Pb3Y2Sn3S12 (Pmc21): calculated and measured properties

Density: calculated: DFT-r2SCAN 5.51 g/cm³ | expt.: 5.6622 g/cm³ (orthorhombic, calculated from X-ray cell)